First-principles data

Formula  Space group  Method  Remark  Mixing energy relative to Ti₂Cu and Ti₂Cd in the I4/mmm structure [meV/atom]
Ti8Cd3Cu  C2/m  GGA-PBEsol  doubtful: the cell and its end members may not have kept one structure  37.79